Computed values

compound	space group	case	theory	calculated band gap [eV]
Li4GeO4	P-1	+2% biaxial strain in the (001) plane	PBE0@PBE	6.5